DFT results

MgCdS2 in R32, no. 155, (01-12) facet by DFT (r2SCAN) → surface energy per unit area 0.36 J/m2
Mg2GaSbN4 in Pc, no. 7, substitutional Zn on the Ga site by the study of a defect in HSE06 (with r2SCAN+rVV10's lattice and size correction) → HSE06 donor ionization energy 2.86 eV, acceptor transition level of the defect above the valence band maximum (HSE06) 0.64 eV, distance of the deepest charge transition level from the closer band edge, calculated with HSE06 0.64 eV
ZnI2 (zinc iodide) in P-3m1, no. 164, substitutional Te on the I site by r2SCAN+rVV10, against HSE06's band edges → E_C − E_D 1.69 eV, acceptor transition level of the dopant relative to the valence-band maximum 1.18 eV, deepest defect level measured from the nearest band edge 1.18 eV
RbK6Li5Ba5Zn6GeF36 in Cm, no. 8 by r2SCAN0 → calculated VBM–CBM gap 6.58 eV
Cr2C (dichromium carbide) in Pnnm, no. 58 by DFT (r2SCAN) → formation energy per atom 0.01 eV per atom
RbAuSe in Cmcm, (100) surface by r2SCAN+rVV10 → VBM depth below vacuum 4.44 eV
SnTe3O8 in Ia-3, no. 206 by hybrid DFT (HSE06) → formation energy per atom -1.14 eV per atom; vs observed: formation enthalpy -1613.7 kJ/mol, or -1.3937 eV/atom (cubic, 296 K, Knudsen effusion mass spectrometry)
LaGe2 (lanthanum digermanide) in P6/mmm, no. 191, (21-30) facet by r2SCAN+rVV10 → E_vac − E_F 3.83 eV
HfPt5Si in P4/mmm, no. 123, (112) facet by DFT (r2SCAN) → E_vac − E_F 5.28 eV
Ti4Os5Ge in C2/m, no. 12, (31-2) facet by DFT (r2SCAN) → surface energy per unit area 2.94 J/m2
Pd4GaAl3 in R3, no. 146 by DFT (r2SCAN) → theoretical density 8.28 g/cc, formation energy with respect to competing phases 2 meV per atom, E_coh per atom 4.61 eV per atom, DOS at the Fermi level 0.25 per eV per atom
Ca12HgO13 in I4/m, no. 87 by DFT (r2SCAN) → atomic volume 13.8 Å³ per atom